Relaxed structures from a DFT study of interstitial H near the interface of SiO2 on the polar faces of Al0.25Ga0.75N

They can include metastable forms and reference structures, such as a clean host or a free molecule. Learned potentials proposed many of the starting structures, and made any amorphous part.

A periodic cell (Al20Ga59H7N75O73Si33, charge +1), relaxed in r2SCAN:
267
Lattice="11.4786 0 0 -0.4415 11.4701 0 0.8757 -0.6175 24.9292" pbc="T T T"
N 8.516 7.159 0.506
N 2.334 8.824 0.465
N 4.654 11.059 0.59
N 9.44 4.145 0.688
N 3.325 5.706 0.734
N 0.193 6.436 0.718
N 5.441 7.929 0.701
N 6.268 4.885 0.755
N 1.919 0.415 0.874
N 10.411 1.121 0.931
N 7.261 1.898 0.87
N 1.069 3.386 0.853
N 10.786 9.553 0.854
N 7.816 10.326 0.866
N 4.167 2.684 0.951
Ga 10.325 7.702 1.236
Ga 4.125 9.298 1.226
Ga 3.78 0.84 1.317
Ga 11.19 4.69 1.344
Ga 8.062 5.388 1.256
Ga 1.954 7.023 1.278
Ga 7.247 8.511 1.31
Al 1.088 10.061 1.276
Ga 6.82 0.081 1.353
Ga 9.053 2.382 1.404
Ga 2.822 3.962 1.43
Al 5.051 6.166 1.384
Al 9.524 10.847 1.444
Al 0.63 1.65 1.458
Ga 5.942 3.16 1.498
N 8.085 5.44 3.246
N 10.327 7.716 3.222
N 4.154 9.226 3.236
N 1.151 9.98 3.205
N 6.818 0.086 3.309
N 3.773 0.851 3.297
N 0.674 1.642 3.326
N 11.22 4.686 3.293
N 5.052 6.215 3.29
N 2.02 7.012 3.27
N 7.206 8.479 3.266
N 9.499 10.791 3.32
N 9.024 2.401 3.354
N 5.954 3.2 3.413
N 2.855 3.993 3.368
Ga 1.995 0.323 3.875
Ga 10.375 1.122 3.93
Ga 4.168 2.652 3.946
Ga 1.079 3.432 3.949
Ga 9.444 4.206 3.925
Al 6.37 4.969 3.913
Al 3.307 5.745 3.911
Ga 0.217 6.476 3.878
Ga 8.567 7.213 3.882
Al 5.471 7.986 3.868
Al 2.432 8.759 3.887
Ga 10.837 9.497 3.865
Ga 7.713 10.272 3.903
Ga 4.62 11.017 3.923
Ga 7.259 1.872 3.96
N 1.996 0.336 5.83
N 6.391 4.966 5.811
N 3.285 5.757 5.821
N 8.594 7.236 5.84
N 5.474 8.027 5.793
N 2.47 8.741 5.829
N 10.845 9.509 5.826
N 10.383 1.115 5.873
N 7.253 1.84 5.9
N 4.17 2.652 5.894
N 1.053 3.443 5.886
N 9.509 4.215 5.88
N 0.257 6.446 5.863
N 7.69 10.311 5.867
N 4.658 11.005 5.906
Ga 9.042 2.402 6.447
Al 1.991 6.99 6.434
Ga 10.373 7.731 6.449
Ga 9.497 10.781 6.436
Al 6.835 0.09 6.465
Ga 3.753 0.844 6.47
Ga 0.683 1.624 6.471
Ga 5.96 3.183 6.478
Ga 2.834 3.96 6.46
Al 11.249 4.696 6.465
Ga 8.144 5.458 6.51
Ga 5.072 6.231 6.476
Ga 7.256 8.504 6.459
Al 4.202 9.252 6.464
Ga 1.127 10.032 6.463
N 6.847 0.113 8.367
N 3.733 0.892 8.435
N 0.731 1.579 8.423
N 9.046 2.392 8.372
N 5.935 3.218 8.439
N 2.867 3.927 8.403
N 11.263 4.67 8.362
N 2.01 6.988 8.358
N 10.366 7.753 8.401
N 7.244 8.477 8.422
N 4.257 9.226 8.426
N 9.517 10.772 8.386
N 8.107 5.439 8.473
N 5.133 6.219 8.467
N 1.157 10.095 8.456
Ga 10.39 1.123 8.941
Al 4.181 2.684 8.928
Ga 7.283 1.915 9.018
Ga 9.492 4.166 9.024
Ga 3.345 5.69 9.032
Ga 0.207 6.461 8.97
Ga 2.447 8.766 8.966
Ga 10.854 9.519 9.033
Ga 7.728 10.277 8.971
Ga 4.647 11.088 8.98
Al 2.029 0.38 9.076
Ga 1.098 3.385 9.068
Al 6.39 4.937 9.12
Ga 8.607 7.231 9.088
Al 5.561 7.955 9.06
N 4.149 2.728 10.761
N 10.377 1.14 10.851
N 9.509 4.098 10.941
N 0.266 6.502 10.901
N 7.772 10.287 10.908
N 2.061 0.395 11.05
N 7.323 1.92 10.979
N 1.051 3.288 11.038
N 3.285 5.733 11.01
N 8.641 7.231 11.032
N 5.538 8.001 11.02
N 10.902 9.553 11.023
N 4.638 11.05 10.987
N 6.376 4.92 11.093
N 2.499 8.734 11.051
Al 1.979 6.963 11.281
Al 4.256 9.279 11.265
Ga 9.534 10.832 11.355
Ga 6.901 0.124 11.537
Ga 3.884 1.015 11.537
Ga 11.268 4.677 11.55
Al 0.589 1.506 11.633
Al 9.088 2.364 11.566
Ga 5.876 3.075 11.565
Ga 2.824 3.892 11.646
Ga 8.222 5.4 11.636
Ga 1.189 10.068 11.607
Ga 10.415 7.731 11.748
Ga 7.354 8.526 11.682
Ga 5.05 6.2 11.782
O 5.02 1.942 13.014
O 11.641 0.693 13.186
O 9.349 2.024 13.242
H 2.904 3.846 13.164
O 6.941 -0.073 13.303
O 11.375 5.172 13.286
H 10.575 7.903 13.261
O 8.67 5.248 13.366
O 7.475 8.889 13.46
O 4.924 6.193 13.612
O 1.601 9.914 13.606
Si 10.242 0.952 14.045
H 0.969 10.555 13.994
Si 7.408 10.36 14.125
O 8.973 10.981 14.113
Si 10.05 5.251 14.192
O 3.094 7.806 14.462
Si 5.115 2.308 14.619
O 6.288 3.458 14.683
O 3.999 10.258 14.695
Si 2.696 9.319 14.816
Si 4.014 6.479 14.908
O 3.65 2.79 15.115
O 10.077 3.994 15.195
O 2.904 5.317 15.176
O 10.044 6.566 15.171
O 5.514 1.049 15.539
O 10.674 1.467 15.511
O 6.578 10.311 15.539
O 1.081 3.319 15.675
Si 2.614 3.838 15.796
O 7.645 5.677 15.809
Si 5.09 10.921 15.759
Si 11.004 2.986 16.015
Si 7.001 4.17 15.977
Si 8.861 6.713 16.25
O 1.904 9.483 16.172
O 4.859 6.743 16.307
O 8.572 8.314 16.473
O 10.873 9.665 16.641
O 7.998 3.103 16.665
O 5.761 4.396 17.001
O 4.52 10.551 17.223
Si 9.397 9.444 17.308
O 2.887 3.886 17.362
Si 0.823 9.367 17.374
O 8.524 10.796 17.505
O 10.485 3.091 17.561
Si 5.438 5.867 17.604
O 9.337 6.212 17.715
Si 8.909 3.013 18.016
O 0.901 7.884 18.028
O 6.787 6.346 18.418
O 1.223 10.52 18.442
O 4.273 5.693 18.702
Si 8.303 0.053 18.823
O 8.652 1.619 18.768
Si 3.042 4.633 18.765
O 9.809 9.019 18.825
Si 4.723 10.99 18.78
O 6.727 -0.157 18.913
Si 8.282 5.817 18.883
O 8.41 4.201 19.015
O 4.337 0.892 19.053
O 1.722 5.515 19.081
Si 1.259 7.034 19.38
O 4.273 9.743 19.731
O 3.329 3.42 19.778
Si 1.536 -0.358 19.96
O 2.018 1.179 20.112
Si 3.514 1.848 20.091
O 2.482 7.809 20.09
Si 9.785 9.902 20.201
O 8.479 10.838 20.159
O 8.755 6.511 20.257
O 11.436 6.899 20.335
O 11.034 10.912 20.393
Si 3.171 9.113 20.75
O 2.036 10.254 20.951
Si 10.019 7.143 21.054
O 9.797 8.733 21.299
O 4.369 1.886 21.46
O 5.823 -0.263 22.056
O 3.653 8.664 22.241
O 10.019 6.453 22.542
Si 5.272 1.152 22.563
O 5.37 4.182 23.238
O 6.146 8.632 23.166
O 6.465 1.929 23.349
O 11.484 4.303 23.276
O 1.584 7.302 23.258
O 10.242 1.908 23.383
O 8.8 4.09 23.399
O 2.774 4.675 23.361
O 7.384 6.233 23.421
O 1.579 0.854 23.494
Ga 6.042 10.376 23.511
O 8.232 -0.574 23.573
O 4.675 6.607 23.555
O 8.714 8.311 23.634
Si 2.737 8.36 23.568
O 10.363 10.322 23.625
O 4.16 0.641 23.71
Ga 7.037 3.705 23.726
Ga 1.22 5.563 23.688
Si 8.937 6.722 23.708
O 2.037 9.84 23.724
Si 10.237 3.454 23.797
Ga 11.312 0.57 23.874
Si 4.223 5.063 23.86
Si 6.149 7.234 23.852
Si 2.754 -0.068 24.039
Si 8.888 9.845 24.02
H 8.102 1.25 24.773
H 1.977 2.761 24.756
H 11.606 9.028 24.762
H 5.132 2.102 24.865

A periodic cell (Al20Ga59H7N75O73Si33, charge +1), relaxed in r2SCAN:
267
Lattice="11.4786 0 0 -0.4415 11.4701 0 0.8757 -0.6175 24.9292" pbc="T T T"
N 8.513 7.163 0.505
N 2.329 8.828 0.455
N 4.653 11.062 0.585
N 9.437 4.147 0.685
N 6.267 4.888 0.749
N 3.324 5.71 0.726
N 0.19 6.437 0.713
N 5.441 7.933 0.692
N 1.068 3.388 0.849
N 1.915 0.415 0.872
N 10.409 1.124 0.929
N 7.259 1.901 0.868
N 4.166 2.688 0.946
N 10.783 9.556 0.851
N 7.815 10.33 0.863
Ga 10.324 7.704 1.233
Ga 4.122 9.302 1.217
Ga 3.779 0.843 1.31
Ga 11.188 4.691 1.34
Ga 8.061 5.391 1.254
Ga 1.952 7.026 1.27
Ga 7.245 8.515 1.308
Al 1.085 10.061 1.275
Ga 6.818 0.084 1.351
Ga 9.051 2.385 1.404
Ga 2.821 3.966 1.425
Al 5.05 6.17 1.377
Al 9.522 10.851 1.443
Al 0.628 1.652 1.458
Ga 5.941 3.164 1.495
N 8.084 5.441 3.243
N 10.326 7.718 3.218
N 4.154 9.227 3.227
N 1.15 9.981 3.201
N 6.819 0.087 3.308
N 3.774 0.853 3.289
N 0.673 1.644 3.325
N 11.22 4.686 3.288
N 5.053 6.217 3.283
N 2.021 7.012 3.261
N 7.207 8.482 3.263
N 9.498 10.793 3.319
N 9.024 2.402 3.353
N 5.954 3.202 3.411
N 2.855 3.994 3.363
Ga 1.997 0.326 3.87
Ga 10.376 1.123 3.931
Ga 4.168 2.652 3.943
Ga 1.08 3.434 3.947
Ga 9.445 4.208 3.922
Al 6.37 4.971 3.911
Al 3.309 5.746 3.905
Ga 0.217 6.477 3.872
Ga 8.567 7.215 3.879
Al 5.47 7.988 3.862
Al 2.433 8.76 3.88
Ga 10.836 9.498 3.862
Ga 7.713 10.274 3.904
Ga 4.619 11.018 3.918
Ga 7.258 1.874 3.958
N 2 0.339 5.822
N 6.392 4.967 5.811
N 3.289 5.755 5.814
N 8.595 7.235 5.837
N 5.476 8.026 5.785
N 2.474 8.74 5.818
N 10.845 9.51 5.822
N 10.385 1.115 5.875
N 7.254 1.842 5.898
N 4.172 2.65 5.891
N 1.056 3.445 5.884
N 9.511 4.217 5.876
N 0.259 6.446 5.855
N 7.692 10.312 5.87
N 4.659 11.006 5.898
Ga 9.042 2.405 6.442
Al 1.994 6.989 6.425
Ga 10.377 7.73 6.442
Ga 9.502 10.781 6.439
Al 6.832 0.092 6.46
Ga 3.756 0.843 6.473
Ga 0.691 1.625 6.467
Ga 5.958 3.184 6.478
Ga 2.839 3.961 6.458
Al 11.251 4.697 6.462
Ga 8.145 5.457 6.51
Ga 5.072 6.233 6.476
Ga 7.255 8.5 6.453
Al 4.206 9.253 6.458
Ga 1.133 10.032 6.451
N 2.013 6.981 8.341
N 6.844 0.115 8.364
N 3.738 0.887 8.44
N 0.741 1.58 8.42
N 9.045 2.397 8.368
N 5.935 3.218 8.441
N 2.876 3.926 8.402
N 11.263 4.67 8.36
N 10.37 7.749 8.393
N 7.244 8.471 8.419
N 4.268 9.228 8.41
N 1.167 10.095 8.427
N 9.523 10.772 8.4
N 8.109 5.436 8.475
N 5.136 6.221 8.469
Ga 10.398 1.141 8.922
Al 4.182 2.679 8.936
Ga 7.718 10.272 8.948
Ga 7.282 1.915 9.012
Ga 9.495 4.166 9.03
Ga 3.347 5.693 9.034
Ga 0.217 6.462 8.965
Ga 2.453 8.764 8.959
Ga 10.887 9.508 9.02
Ga 4.648 11.08 8.989
Al 2.032 0.366 9.084
Ga 1.107 3.39 9.06
Al 6.39 4.938 9.122
Ga 8.613 7.229 9.08
Al 5.556 7.959 9.063
N 10.383 1.156 10.843
N 4.15 2.72 10.771
N 0.271 6.507 10.899
N 7.767 10.283 10.893
N 2.057 0.388 11.045
N 7.323 1.916 10.974
N 1.058 3.304 11.025
N 9.512 4.09 10.954
N 3.289 5.735 11.018
N 8.645 7.227 11.026
N 5.541 8.009 11.037
N 2.503 8.727 10.962
N 10.928 9.553 11.008
N 4.651 11.042 11.016
N 6.379 4.917 11.096
Ga 9.552 10.823 11.2
Al 1.988 6.982 11.274
Al 4.23 9.27 11.284
Ga 6.907 0.123 11.536
Ga 3.869 1.003 11.547
Ga 11.277 4.688 11.546
Al 0.613 1.524 11.604
Al 9.079 2.354 11.567
Ga 5.875 3.071 11.567
Ga 2.829 3.897 11.649
Ga 8.223 5.398 11.638
Ga 10.426 7.745 11.732
Ga 7.361 8.521 11.658
Ga 1.215 10.059 11.722
Ga 5.053 6.197 11.802
O 5.05 1.925 13.021
O 11.645 0.853 13.197
H 2.901 3.837 13.168
O 7.135 -0.001 13.313
O 9.248 1.96 13.265
O 11.372 5.18 13.287
H 10.534 7.912 13.252
O 8.669 5.251 13.373
O 7.546 8.898 13.458
O 1.7 9.754 13.451
O 4.972 6.171 13.632
Si 10.312 1.097 14.067
Si 10.051 5.27 14.193
Si 7.337 10.309 14.168
O 9.06 10.96 14.345
O 3.168 7.797 14.514
Si 5.124 2.289 14.628
O 6.295 3.438 14.719
Si 2.621 9.32 14.69
O 3.958 10.272 14.692
H 9.687 10.345 14.781
Si 4.057 6.484 14.931
O 3.656 2.766 15.116
O 10.092 4.013 15.204
O 2.957 5.306 15.201
O 10.031 6.58 15.181
O 5.531 1.027 15.543
O 6.5 10.255 15.543
O 10.686 1.528 15.56
O 1.101 3.367 15.715
Si 2.655 3.836 15.815
O 7.653 5.645 15.83
Si 5.005 10.902 15.773
Si 7.01 4.139 16.013
Si 11.032 3.052 16.065
O 1.846 9.461 16.088
O 4.914 6.709 16.335
Si 8.852 6.689 16.269
O 8.534 8.293 16.487
O 10.793 9.664 16.617
O 8.028 3.081 16.689
O 5.793 4.362 17.062
Si 0.8 9.38 17.297
O 4.479 10.559 17.252
O 2.947 3.85 17.379
Si 9.351 9.409 17.353
O 8.474 10.761 17.523
O 10.504 3.14 17.603
Si 5.457 5.842 17.639
O 9.342 6.203 17.734
Si 8.927 3.01 18.047
O 0.853 7.912 18.003
O 1.174 10.541 18.377
O 6.801 6.336 18.454
O 4.287 5.675 18.735
Si 5.142 -0.451 18.797
Si 8.284 0.049 18.844
O 8.701 1.6 18.783
Si 3.039 4.633 18.77
O 6.703 -0.107 18.919
Si 8.293 5.808 18.912
O 9.781 8.988 18.85
O 8.416 4.191 19.046
O 1.713 5.532 19.006
O 4.317 0.922 19.06
Si 1.251 7.049 19.334
O 3.269 3.435 19.817
O 4.268 9.771 19.75
Si 1.505 -0.363 19.907
O 2.494 7.803 20.033
O 1.991 1.169 20.095
Si 3.477 1.859 20.103
Si 9.769 9.894 20.215
O 8.444 10.806 20.173
O 8.776 6.507 20.279
O 11.453 6.899 20.327
O 11.002 10.927 20.351
Si 3.148 9.108 20.726
O 1.985 10.224 20.897
Si 10.046 7.141 21.066
O 9.824 8.732 21.316
O 4.334 1.885 21.471
O 5.819 -0.252 22.052
O 3.626 8.661 22.218
Si 5.26 1.158 22.562
O 10.039 6.458 22.556
O 5.37 4.191 23.227
O 6.136 8.638 23.157
O 6.455 1.937 23.343
O 11.486 4.296 23.272
O 1.569 7.306 23.254
O 10.235 1.908 23.38
O 8.799 4.093 23.392
O 2.772 4.684 23.354
O 7.387 6.24 23.412
O 1.577 0.862 23.494
O 4.674 6.613 23.547
Ga 6.04 10.383 23.505
O 8.231 -0.57 23.566
O 8.71 8.316 23.63
Si 2.724 8.365 23.556
O 10.361 10.327 23.62
O 4.158 0.639 23.715
Ga 7.035 3.711 23.721
Ga 1.214 5.565 23.683
Si 8.939 6.728 23.707
O 2.031 9.847 23.708
Si 10.234 3.455 23.794
Si 6.149 7.24 23.843
Ga 11.31 0.575 23.873
Si 4.222 5.07 23.852
Si 2.749 -0.064 24.038
Si 8.886 9.85 24.018
H 8.102 1.253 24.771
H 1.975 2.761 24.753
H 11.603 9.031 24.759
H 5.135 2.108 24.861

A periodic cell (Al20Ga59H7N75O73Si33, net moment 1 μB), relaxed in r2SCAN:
267
Lattice="11.4786 0 0 -0.4415 11.4701 0 0.8757 -0.6175 24.9292" pbc="T T T"
N 2.265 8.837 0.423
N 8.461 7.178 0.486
N 4.588 11.053 0.56
N 9.366 4.153 0.66
N 6.21 4.89 0.722
N 3.264 5.714 0.69
N 0.125 6.442 0.674
N 5.393 7.925 0.658
N 1.837 0.407 0.846
N 7.187 1.899 0.844
N 0.997 3.389 0.823
N 10.718 9.558 0.822
N 7.746 10.317 0.816
N 10.337 1.133 0.911
N 4.096 2.695 0.933
Ga 7.996 5.402 1.236
Ga 1.886 7.025 1.236
Ga 10.259 7.707 1.213
Ga 4.061 9.29 1.189
Ga 6.755 0.08 1.325
Ga 3.706 0.843 1.277
Ga 11.118 4.694 1.31
Ga 7.182 8.511 1.29
Al 1.014 10.059 1.261
Al 0.556 1.653 1.439
Ga 8.973 2.389 1.383
Ga 2.748 3.973 1.4
Al 4.986 6.168 1.352
Al 9.448 10.851 1.408
Ga 5.874 3.165 1.477
N 7.99 5.44 3.221
N 1.933 7.003 3.226
N 10.233 7.713 3.189
N 7.115 8.479 3.235
N 4.065 9.217 3.19
N 1.058 9.976 3.178
N 6.73 0.085 3.275
N 3.683 0.849 3.254
N 0.584 1.642 3.301
N 8.927 2.401 3.326
N 2.766 3.992 3.333
N 11.127 4.683 3.257
N 4.966 6.21 3.253
N 9.399 10.79 3.282
N 5.866 3.201 3.388
Ga 1.908 0.323 3.849
Ga 0.125 6.473 3.843
Al 5.379 7.979 3.841
Ga 10.735 9.495 3.833
Ga 10.277 1.121 3.897
Ga 7.163 1.869 3.948
Ga 4.079 2.647 3.919
Ga 0.992 3.435 3.923
Ga 9.349 4.204 3.901
Al 6.275 4.967 3.904
Al 3.222 5.739 3.884
Ga 8.469 7.213 3.862
Al 2.341 8.75 3.85
Ga 7.613 10.27 3.888
Ga 4.527 11.013 3.885
N 1.887 0.332 5.797
N 10.262 1.109 5.832
N 9.394 4.206 5.849
N 6.273 4.959 5.801
N 3.188 5.74 5.788
N 0.141 6.438 5.817
N 8.467 7.229 5.812
N 5.362 8.014 5.753
N 2.358 8.723 5.777
N 10.714 9.501 5.783
N 7.563 10.301 5.845
N 4.544 10.997 5.847
N 7.137 1.833 5.885
N 4.066 2.639 5.857
N 0.953 3.443 5.856
Ga 0.56 1.621 6.426
Ga 8.925 2.394 6.434
Ga 2.745 3.945 6.449
Al 11.134 4.688 6.43
Al 1.883 6.965 6.391
Ga 10.248 7.717 6.406
Al 4.094 9.248 6.426
Ga 1.007 10.012 6.401
Ga 9.367 10.78 6.403
Al 6.7 0.08 6.457
Ga 3.656 0.833 6.454
Ga 5.838 3.176 6.488
Ga 8.027 5.448 6.496
Ga 4.961 6.234 6.488
Ga 7.123 8.491 6.461
N 6.677 0.098 8.349
N 11.129 4.659 8.317
N 1.884 6.935 8.292
N 10.209 7.727 8.349
N 4.128 9.22 8.338
N 9.355 10.772 8.348
N 3.611 0.87 8.399
N 0.579 1.583 8.37
N 8.921 2.38 8.359
N 5.802 3.209 8.446
N 2.776 3.897 8.393
N 7.08 8.459 8.423
N 0.999 10.059 8.367
N 7.98 5.421 8.451
N 5.009 6.228 8.483
Ga 10.251 1.105 8.93
Ga 0.075 6.454 8.914
Ga 2.34 8.73 8.867
Ga 10.68 9.497 8.943
Ga 7.557 10.27 8.947
Al 1.888 0.358 8.95
Ga 7.148 1.888 9.007
Al 4.062 2.633 8.994
Ga 0.99 3.396 8.998
Ga 9.363 4.159 9.012
Ga 3.228 5.668 9.038
Al 6.267 4.934 9.135
Ga 8.451 7.215 9.079
Al 5.37 7.992 9.129
Ga 4.48 11.035 9.057
N 1.811 0.338 10.845
N 4.04 2.649 10.836
N 11.585 6.484 10.834
N 2.292 8.686 10.817
N 10.243 1.108 10.88
N 7.219 1.888 10.941
N 0.953 3.31 10.95
N 9.392 4.09 10.934
N 10.678 9.513 10.939
N 7.583 10.278 10.869
N 3.157 5.714 11.034
N 8.475 7.218 11.022
N 4.448 10.991 11.025
N 6.282 4.927 11.099
N 5.308 8.05 11.1
Al 1.823 6.947 11.214
Ga 1.004 10.011 11.213
Ga 9.329 10.792 11.332
Al 0.509 1.548 11.402
Ga 6.685 0.11 11.525
Al 8.95 2.359 11.541
Ga 11.163 4.673 11.501
Ga 5.79 3.073 11.578
Ga 3.637 0.924 11.74
Ga 2.732 3.85 11.667
Ga 8.123 5.397 11.69
Ga 10.256 7.708 11.704
Ga 7.16 8.524 11.661
Al 3.91 9.277 11.688
Ga 4.942 6.216 11.806
O 5.384 2.183 13.143
O 11.706 1.061 13.186
O 9.291 2.158 13.248
H 2.708 3.795 13.195
O 11.435 5.169 13.228
H 10.511 7.882 13.204
O 2.973 9.257 13.215
O 6.984 -0.07 13.28
O 8.758 5.314 13.395
O 7.578 8.92 13.41
O 4.994 6.219 13.643
H 0.986 1.062 13.792
O 9.092 11.066 13.876
Si 10.168 1.107 14.039
Si 7.508 10.391 14.046
Si 10.155 5.28 14.195
Si 5.415 2.397 14.731
Si 3.174 9.254 14.834
O 6.514 3.587 14.956
O 4.308 10.375 15.019
Si 4.336 6.363 15.109
O 3.896 2.742 15.204
O 10.29 4.022 15.214
O 10.214 6.571 15.21
O 3.131 5.261 15.264
O 3.634 7.798 15.29
O 10.748 1.499 15.482
O 6.93 10.425 15.563
O 5.891 1.162 15.66
O 1.308 3.223 15.654
Si 2.84 3.778 15.839
O 1.873 9.569 15.78
Si 5.456 11.042 15.923
Si 11.217 3 16.014
O 7.966 5.547 16.059
Si 7.323 4.051 16.264
O 5.353 6.32 16.4
Si 9.115 6.679 16.379
O 8.724 8.262 16.572
O 10.949 9.727 16.699
O 8.373 2.939 16.799
Si 1.014 9.438 17.159
O 3.096 3.829 17.415
Si 9.514 9.415 17.41
O 5.049 10.67 17.433
O 6.23 4.147 17.466
O 10.84 3.069 17.594
O 8.615 10.742 17.699
Si 5.801 5.666 17.829
O 9.674 6.242 17.839
O 1.107 7.992 17.937
Si 9.297 2.945 18.144
O 1.511 10.587 18.218
O 7.106 6.27 18.63
Si 3.23 4.658 18.775
O 4.532 5.63 18.818
O 1.941 5.617 18.939
O 9.927 8.915 18.899
Si 5.481 -0.356 18.982
O 9.132 1.577 18.965
Si 8.634 5.785 19.003
Si 8.566 0.07 19.052
O 8.825 4.171 19.105
O 4.544 0.962 19.158
O 6.99 0.104 19.287
Si 1.48 7.126 19.281
Si 1.745 -0.328 19.741
O 4.56 9.806 19.837
O 2.126 1.23 19.941
O 3.411 3.486 19.855
O 2.719 7.886 19.986
Si 3.604 1.906 20.101
Si 10.039 9.845 20.231
O 11.252 10.899 20.165
O 11.724 6.905 20.335
O 8.721 10.759 20.346
O 9.072 6.486 20.381
Si 3.352 9.177 20.724
O 2.219 10.331 20.797
Si 10.343 7.143 21.134
O 10.203 8.738 21.375
O 4.314 1.925 21.546
O 5.775 -0.24 22.075
O 3.663 8.711 22.258
Si 5.231 1.164 22.608
O 10.208 6.487 22.649
O 6.163 8.631 23.127
O 5.338 4.186 23.204
O 1.565 7.304 23.197
O 8.769 4.11 23.345
O 11.485 4.234 23.265
O 2.736 4.706 23.31
O 6.43 1.936 23.386
O 10.158 1.905 23.36
O 7.411 6.257 23.373
O 8.179 -0.561 23.545
O 1.525 0.883 23.472
O 4.677 6.606 23.505
O 8.736 8.332 23.528
Si 2.682 8.39 23.53
Ga 5.995 10.364 23.505
Ga 1.165 5.569 23.646
O 1.955 9.859 23.649
O 10.316 10.356 23.61
O 4.11 0.63 23.736
Ga 7.007 3.724 23.708
Si 8.967 6.751 23.674
Si 10.188 3.452 23.77
Si 4.188 5.076 23.814
Si 6.148 7.23 23.807
Ga 11.258 0.599 23.86
Si 2.683 -0.062 24.015
Si 8.841 9.858 23.975
H 8.022 1.255 24.748
H 1.9 2.758 24.726
H 11.541 9.033 24.729
H 5.072 2.129 24.851
